Computed values

At the r²SCAN+rVV10 level, germanium-doped Hf0.5Zr0.5O2, monoclinic P21/c polymorph, 6.25% cation-site doping (εxx = εyy = 0% referred to the polar phase's (001) plane, this phase's own lowest-energy orientation, one SQS realization, Hf15Zr15Ge2O64) shows a density of 7.866 g/cm³ and an effective polar phonon frequency of 340 cm-1. According to PBE0-D3(BJ)//ωB97X-D3(BJ), gaseous FeCl2(CO)2 (name: dicarbonyldichloroiron) (remark: not checked against measurements) has a vertical ionization energy of 9.17 eV, a vertical electron affinity of 1.81 eV, an adiabatic electron affinity of 2.60 eV and an anion vertical detachment energy of 3.10 eV. At the r²SCAN+rVV10 level, an inhibitor layer of methoxytrimethylsilane (bound by SiMe3(OMe) → SiC4H11O* + ½ H2) on bare W(110) slab (1.48 nm² periodic slab, molecular surface concentration 0.7 nm⁻²) shows a mean length of the C-W bonds to the surface of 2.37 Å, a mean length of the O-W bonds to the surface of 2.25 Å, a mean Bader charge of a molecule's largest adsorbed fragment of -0.61 e and a change in the cell's dipole moment from the uninhibited surface (positive if its positive end points outward) of 0.85 e Å. According to HISS, substitutional F at the O site in amorphous Ga2O3 (O site, originally CN = 3 with r(O–Ga) = 1.86, 1.86, 1.91 Å) (remark: a learned potential made the glass; not checked against measurements; one site in one model; includes a lasting rearrangement of the glass) has a transition level below conduction band (+1/-1) of 0.75 eV.